DFT results

When ZrNbGe in Pnma is calculated with r2SCAN, the calculated energy band gap is 0.00 eV.
When SrAu₂Ga₃ in C2/m is calculated with r2SCAN, the plasma energy is 4.76 eV, the root-mean-square Fermi velocity is 7.02 ×10⁵ m/s, the resistivity–mean free path product (ρλ) is 16.1 ×10⁻¹⁶ Ω m², the minimum plasma frequency is 3.62 eV, the ωp,max is 5.67 eV and the best-axis ρλ is 11.8 ×10⁻¹⁶ Ω m².
We ran r2SCAN+rVV10 on C₂₀H₁₆Cl₂O₄S₂ in P-1 and found that its electron effective mass mn* (density of states) is 11 m₀, its effective density of states at the conduction band edge at 300 K is 9.5e+20 cm⁻³, its energy of the next conduction band above the lowest one is 0.49 eV, its mh is 3.1 m₀, its DOS effective mass m*_DOS (holes) is 4.8 m₀ and its NV (300 K) is 2.6e+20 cm⁻³.
When SrNb(BO₃)₂ in P-1 is calculated with r2SCAN, the single-crystal elastic constant C44 is 35.5 GPa, the single-crystal elastic constant C55 is 37.3 GPa, the single-crystal elastic constant C66 is 68.1 GPa, the single-crystal elastic constant C14 is -20.2 GPa, the single-crystal elastic constant C15 is 9.6 GPa and the single-crystal elastic constant C16 is -3.4 GPa.
When Rb₂CaSn₂Se₄ in C2/m is calculated with r2SCAN+rVV10, the CBM effective mass is 0.35 m₀.
We ran r2SCAN+rVV10 on Tl₃RhPa₂Se₆ in C2/m and found that its 6s-projected local density of states at the Fermi level per eV per thallium atom is 0.026, its 6p-projected local density of states at the Fermi level per eV per thallium atom is 0.21, its 4d-projected local density of states at the Fermi level per eV per rhodium atom is 0.76, its 6d-projected local density of states at the Fermi level per eV per protactinium atom is 0.27, its 5f-projected local density of states at the Fermi level per eV per protactinium atom is 0.91 and its 4p-projected local density of states at the Fermi level per eV per selenium atom is 0.082.
We ran r2SCAN+rVV10 on Ca6PdSb2 in P-62m and found that its main component Vzz of the EFG tensor at Pd is 8.15 ×10²¹ V/m², its asymmetry parameter η of the Pd EFG tensor is 0.00, its magnitude of the Pd quadrupole coupling constant is 130 MHz, its position of the highest-frequency peak in the palladium NQR spectrum is 39.0 MHz, its main component Vzz of the EFG tensor at Sb is -0.44 ×10²¹ V/m² and its asymmetry parameter η of the Sb EFG tensor is 0.00.
When Ba₆RhPdAg₂ in P2₁/c is calculated with r2SCAN, the resistivity–mean free path product along the worst axis is 53.1 ×10⁻¹⁶ Ω m².
When CaAu₂Al₃ in C2/m is calculated with r2SCAN, the unscreened plasma energy of the conduction electrons is 4.96 eV, the minimum unscreened plasma energy over polarizations is 3.91 eV, the energy of the lowest-lying plasmon is 13.33 eV, the localized surface plasmon resonance quality factor −ε1/ε2 at 633 nm is 0.62, the αs (opaque sample) is 35 % and the visible light transmittance of a 10 nm film is 37 %.
When ZnMnF6 in R-3 is calculated with r2SCAN+U, the NV (300 K) is 9.8e+20 cm⁻³, the spacing between the uppermost valence band and the next one of like spin is 0.00 eV and the magnitude of the VBM offset between spin channels is 0.08 eV.
When La₂TaN₃ in C2/c is calculated with r2SCAN, the formation energy per atom is -1.51 eV per atom.
When CsNa₂NpF₆ in R3 is calculated with HSE06, the calculated energy band gap is 3.28 eV.
We ran r2SCAN on Zr₆CO₂ in P-31m and found that its mean Bader charge on zirconium atoms is 0.89 e, its mean Bader charge on carbon atoms is -2.32 e and its mean Bader charge on oxygen atoms is -1.51 e.
When MnRh₂Cu in P4/mmm is calculated with r2SCAN, the unscreened plasma energy of the conduction electrons is 5.83 eV, the minimum unscreened plasma energy over polarizations is 5.18 eV, the localized surface plasmon resonance quality factor −ε1/ε2 at 633 nm is 0.12, the αs (opaque sample) is 31 %, the visible light transmittance of a 10 nm film is 15 % and the width of the hyperbolic region is 0.00 eV.
When Sr6MgW4O18 in P1 is calculated with r2SCAN+U, the main component Vzz of the EFG tensor at Mg is -2.07 ×10²¹ V/m², the asymmetry parameter η of the Mg EFG tensor is 0.88, the magnitude of the Mg quadrupole coupling constant is 9.95 MHz and the position of the highest-frequency peak in the magnesium NQR spectrum is 2.68 MHz.
We ran r2SCAN+rVV10 on KMgInAs₂ in C2/m and found that its electron effective mass mn* (density of states) is 0.16 m₀, its effective density of states at the conduction band edge at 300 K is 1.7e+18 cm⁻³, its energy of the next conduction band above the lowest one is 1.14 eV, its mh is 0.83 m₀, its DOS effective mass m*_DOS (holes) is 2.5 m₀ and its NV (300 K) is 9.7e+19 cm⁻³.
When 119Sn Mössbauer spectroscopy of La₂₁Co₈Sn₇C₁₂ in Fm-3m is calculated with r2SCAN, the average isomer shift relative to CaSnO₃ or SnO₂ is 1.86 mm/s.
When Li₂LaNpO₆ in R-3 is calculated with r2SCAN shifted to the HSE06 gap + spin-orbit coupling, the zero-frequency electronic refractive index is 2.05, the ε∞ is 4.21, the n(589 nm) is 2.13, the optical birefringence (λ → ∞) is 0.003, the optical birefringence at 589 nm is 0.018 and the constringence is 14.
We ran r2SCAN on YZnInS₃ in Cmcm and found that its pressure derivative of the band gap is -83.9 meV/GPa, its calculated V(dE_g/dV) is 2.31 eV, its calculated change in the smallest direct energy gap per unit volumetric strain is 3.20 eV and its bulk modulus (K) is 27.6 GPa.
When Sc₈PTe₄S₃ in R-3m is calculated with r2SCAN, the DOS(EF) is 0.36 per eV per atom.
We ran r2SCAN on MnFe₃Al₄ in P4/mmm and found that its mean Bader charge on manganese atoms is -0.53 e, its mean Bader charge on iron atoms is -0.90 e and its mean Bader charge on aluminum atoms is 0.80 e.
When KCa(NH₂)₃ in P2₁/c is calculated with r2SCAN, the distance to the convex hull is 0.0 meV atom⁻¹, the crystal binding energy relative to isolated atoms is 3.44 eV per atom and the D_calc is 1.75 g/cm^3. Experiment gives KCa(NH2)3 (P21/c) a density of 1.7 g/cm³ (single crystal, measured density).
We ran r2SCAN on Fe3B in Cmcm and found that its cell volume per atom is 9.9 Å^3/atom.
We ran r2SCAN on K₂Zn(SeO₃)₂ in R-3m and found that its electron effective mass mn* (density of states) is 0.90 m₀, its effective density of states at the conduction band edge at 300 K is 2.2e+19 cm⁻³, its energy of the next conduction band above the lowest one is 0.21 eV, its mh is 6.8 m₀, its DOS effective mass m*_DOS (holes) is 15 m₀ and its NV (300 K) is 1.5e+21 cm⁻³.